Simulation summary

TiSi2 (titanium disilicide) in Cmcm, S interstitial migration, S replacing Si by kick-out, maximum-energy transition state for long-range migration in all three dimensions, coordination of S: 5 Si + 2 Ti, host Si shifted off lattice sites by r²SCAN → S Bader charge -1.82 e, V_Bader(S) 17.2 Å³
Ge(100)-(2×1), with one SH and one H on each dimer, and every SH on the same side of the row, gain peak (mostly the rock of CH3 bonded to N; the 3rd highest in wavenumber of 3 such) in the infrared difference spectrum (after less before, reacting groups only, field normal to the surface, 20 cm-1 line width) of the step S-H* + Hf(NMe2)4 → S-Hf(NMe2)3* + HNMe2, 1.3 nm² cell by r²SCAN+rVV10 (remark: the product may have lower forms) → wave number (harmonic) 1077 cm⁻¹
the reaction CH3C(O)2CHC(CH2)O* + O* → CH3C(O)2CHC(CH)O* + OH* on Rh(100) by harmonic transition-state theory on r²SCAN+rVV10//rev-vdW-DF2 (remark: the same calculation in rev-vdW-DF2 missed its lab check on barriers) → base-10 logarithm of the per-site forward rate constant in s⁻¹ at 200 °C and unit coverages -1.6, base-10 logarithm of the per-site forward rate constant in s⁻¹ at 300 °C and unit coverages 0.9, base-10 logarithm of the per-site forward rate constant in s⁻¹ at 400 °C and unit coverages 2.6, log10 of the site-normalized backward rate constant in s⁻¹ at unit coverages, 300 °C 3.6
zinc-blende GaP in F-43m, P on Ga's site, charge +1, spin 1/2, about C3v symmetry by r²SCAN on HSE06 geometries → combined contribution of all gallium atoms to the net spin magnetisation 0.12 electrons, combined contribution of all phosphorus atoms to the net spin magnetisation 0.88 electrons
amorphous ternary oxide containing indium and zinc in a mole ratio of 1 to 2, O atom (bonded to 3 Zn; 2.53 Å from the defect) at an O vacancy holding one H (charge -1; as H on metal; the missing O was bonded to 3 Zn; nearest metals Zn at 1.7 Å, Zn at 1.7 Å, Zn at 2.8 Å, Zn at 3.1 Å and In at 3.1 Å) by r²SCAN (remark: not checked against measurements; a learned potential made the glass; it may ionize in a larger cell; metals trap two of the electrons, and in HSE06 such forms are almost never as stable as charge +1; includes a lasting rearrangement of the glass; without the cell's charged background, about 0.2 eV higher per unit of positive charge; with the core hole its sign may differ) → initial-state O 1s core-level binding energy shift relative to the O average in the defect-free film -0.67 eV, defect-induced initial-state shift in the O 1s binding energy of the same atom -0.28 eV
(0001) face of alpha-phase Al2O3, hydroxylated to 5.1 terminally bound and 5.1 bridge-bonded OH per nm², C atom (bonded to 2 C and N) of intact adsorbed aniline, adsorbed at a surface density of 0.73 × 10¹⁴ per cm² by r²SCAN ΔSCF on r²SCAN+rVV10 geometries (remark: not checked against measurements; at best metastable, as a reacted form is lower; a bond of the surface opens) → C 1s XPS chemical shift with respect to aniline in the gas phase (C bonded to N and 2 C) 0.91 eV, initial-state part of the C 1s shift (relative to C bonded to N and 2 C in gaseous aniline) 1.91 eV, final-state (screening) part of the C 1s shift (relative to C bonded to N and 2 C in gaseous aniline) -1.00 eV
near-interface N_O plus H in an a-HfO2/a-InGa3Zn2O8 stack, within non-crystalline InGa3Zn2O8, 2.3 Å from interface no. 1 by r²SCAN (remark: one site in one model; the glass itself may hold the carrier; the passivant doesn't stay bonded at the defect; includes a wider rearrangement of the stack; its depth differs with its charge; the same calculation in HSE06 missed its lab check) → defect level (+6/+5) above E_V of a-InGa3Zn2O8 0.10 eV, defect level (+5/0) above E_V of a-InGa3Zn2O8 1.01 eV
capacitor at V = 0 (film: wurtzite Ga0.67Sc0.33N (0001), both electrodes: NiAl (001) with Al termination), abrupt-interface single-domain slab with 8 cation planes, minority cations forming ordered zigzag chains, film lattice imposed in plane on CsCl-type NiAl by HSE06 band edges on the r²SCAN+rVV10 line-up (remark: this method missed its lab check) → electron Schottky barrier height with polarization pointing away from the interface 1.19 eV, n-type Schottky barrier with polarisation pointing towards the interface 2.24 eV, hole injection barrier at the electrode from which the polarization points away 3.15 eV, p-type Schottky barrier with polarisation pointing towards the interface 2.09 eV
amorphous ternary oxide containing indium and zinc in a mole ratio of 5 to 1, O atom (neighbours In at 2.10 Å (which has 5 O), In at 2.12 Å (5 O), In at 2.30 Å (6 O), In at 2.31 Å (5 O); 2.43 Å from the defect) at an O vacancy (charge 0; the missing O was bonded to 4 In; nearest metals In at 1.9 Å, In at 2.3 Å, In at 2.5 Å, In at 2.7 Å and Zn at 3.1 Å) by r²SCAN (remark: such values missed their lab check; a learned potential made the glass; it may ionize in a larger cell) → ¹⁷O quadrupolar coupling constant C_Q 2.43 MHz, EFG asymmetry parameter η 0.01
amorphous In-Ga-Zn oxide (In:Ga:Zn = 4:1:1), In atom (bonded to 5 O at 2.02 to 2.22 Å), defect-free, quenched sample 5 by HSE06 on r²SCAN geometries (remark: such values missed their lab check, which had only other elements; a learned potential made the glass) → indium-115 quadrupolar coupling C_Q 158 MHz
short-circuited Ru(0001)/wurtzite AlN(0001)/Ru(0001) capacitor, 8 cation planes thick, hcp Ru strained to fit the film, abrupt single-domain model, with 1/3 N added for each outermost cation at its top interface by TASK on r²SCAN+rVV10 geometries (remark: not checked against measurements; such voltages were far off in lab checks, mostly with the wrong sign) → built-in potential at zero displacement field (top minus bottom electron barrier) -0.45 V
rutile-phase GeO2 (space group P42/mnm) with 4.17% of the Ge atoms replaced by W (1.5×10²¹ cm⁻³), neutral-dopant supercell, cell held at the pristine r2SCAN lattice, point symmetry mmm at the site, spin-orbit coupling omitted by TASK on r²SCAN geometries (remark: not checked against measurements; another form is close in energy, and other methods may prefer it) → valence-band shift ΔE_v relative to the undoped crystal, aligned at the host cores -0.025 eV, retained spectral weight at the valence band maximum (VBM) 99 %, W-projected weight of the valence-band edge 0.1 %, E_v(minority spin) − E_v(majority spin) 0.004 eV, dopant-induced CB edge shift (host-core reference) 0.171 eV, conduction-band-edge spectral weight after doping 94 %
amorphous Ga-Zn oxide (Ga:Zn = 2:1), O atom (bonded to 2 Ga and 1 Zn; 2.93 Å from the defect) at interstitial H (charge +1; as a hydroxyl; nearest metals Ga at 2.3 Å, Zn at 2.6 Å, Zn at 2.6 Å, Ga at 3.1 Å and Zn at 3.1 Å) by LAK on r²SCAN geometries (remark: such values missed their lab check; a learned potential made the glass) → ¹⁷O quadrupolar coupling constant C_Q 6.18 MHz
amorphous GaF3, reaction Ga(HCOO)* + F* + HCOOH(g) → Ga(HCOO)2* + HF(g) at a top Ga atom (originally bonded to 5 F), 1.39 nm² slab cell by HSE06-D3(BJ)//r²SCAN+rVV10 (remark: not checked against measurements; one site of one small amorphous model) → ligand uptake energy (negative = exothermic) -0.25 eV
atomic O on the ferromagnetic Ni(100) surface, 1.8 O atoms/nm², most stable site by rev-vdW-DF2 → maximum host-atom displacement Δr_max 0.07 angstrom, host-lattice strain energy 0.09 eV
α-cristobalite SiO2(101) with a single-silanol density of 4.9 nm⁻², reaction O-AlMeCl* + H2O → O-AlMe(OH)* + HCl (co-reactant's ligand exchange; following O-H* + AlMe2Cl → O-AlMeCl* + CH4; the grafted Al is bonded to one O and one OH of the surface), A_cell = 1.63 nm² by RPBE//r²SCAN+rVV10 (remark: not checked against measurements; includes a rearrangement of the surface) → ΔE_ads of the pre-reaction complex (negative when bound) -0.82 eV
pristine Cu(110), ordered monolayer of the carboxylic acid C7H6O2 (R-COOH → RCOO* + ½ H2, R = phenyl), areal density 3.19 nm⁻², 2-molecule supercell by optB88-vdW on rev-vdW-DF2 geometries (remark: this kind of calculation missed its lab check; such changes were mostly too negative; noisy by about 0.05 eV; a thicker slab binds a little more weakly) → overlayer-induced change in work function ΔW -0.53 eV
monoclinic zirconia in P21/c, substitutional Mo impurity at the Zr site, charge 0, spin 1, about C1 symmetry, nucleus: O with 1 Mo at 2.16 Å and 3 Zr at 2.16 to 2.27 Å, 2.16 Å from the atom with the most spin by r²SCAN on HSE06 geometries (remark: in a test radical the isotropic part was over 25% off the all-electron value) → ¹⁷O Fermi contact term -2.59 MHz, electron–nuclear dipolar coupling constant T for ¹⁷O (A∥ = A_iso + 2T) 1.95 MHz
NbAl3 (niobium trialuminide) in I4/mmm, vacancy-mediated Cu diffusion, substitutional on the Al site, paired with an Al vacancy, chemical potentials limited by the elemental phases or spontaneous vacancy formation, competing compounds neglected by r²SCAN (remark: this method missed its lab check; diffusion in real samples may be far faster) → diffusion activation energy at the equilibrium vacancy concentration under Nb-rich conditions 3.50 eV, diffusion activation energy at the equilibrium vacancy concentration under Al-rich conditions 4.14 eV
perovskite BaTiO3 with 1 In for Ti and 1 Ta for Ti in 8 formula units, lowest arrangement found, stress-free, space group Cm, pseudocubic axes a ≤ b ≤ c by PBEsol (remark: not checked against measurements; the cell is polar, so this may be a frozen ferroelectric's response; includes local shifts around the defects) → ionic contribution to the polarization based on formal charges 19.9 μC/cm²
additional Ag atom dissolved in a-SiC:H (42% H), -1 charge state, Fermi level at the middle of the gap, averaged over supercells using the most stable site in each by r²SCAN (remark: not checked against measurements; the glass is a bond-switching model) → solution energy with respect to elemental bulk Ag 1.99 eV, solution energy relative to an isolated Ag atom -0.88 eV
amorphous ternary oxide containing indium and gallium in a mole ratio of 1 to 5, O atom (bonded to 1 In and 2 Ga; 3.93 Å from the defect) at interstitial H (charge +1; as a hydroxyl; nearest metals Ga at 2.2 Å, Ga at 2.5 Å, In at 2.6 Å, Ga at 2.8 Å and Ga at 3.0 Å) by LAK on r²SCAN geometries (remark: such values missed their lab check; a learned potential made the glass) → ¹⁷O quadrupolar coupling constant C_Q 4.96 MHz
an extra K atom in amorphous Ta39Al14N47, relaxed from the largest voids, mean over sites by RPBE on r²SCAN geometries (remark: not checked against measurements; a learned potential made the glass) → solution energy with respect to elemental bulk K 2.57 eV
SiC in P63mc, Si on C's site at the C core of the Frank partial of vacancy type, 4H polytype, Burgers vector 1/4[0001], line along ⟨11-20⟩, fault plane (0001), lowest core structure found, one defect per 12.3 Å of line by HSE06 on r²SCAN geometries (remark: not checked against measurements) → most stable charge state at the dislocation core with the Fermi level at mid-gap 0.00 e, most stable charge state in the bulk with the Fermi level at mid-gap 0.00 e, (+1/0) transition level above the bulk valence band maximum for the defect at the dislocation core 1.13 eV, +1/0 charge-state transition energy in the bulk crystal, away from the dislocation, referenced to the bulk valence band edge 0.28 eV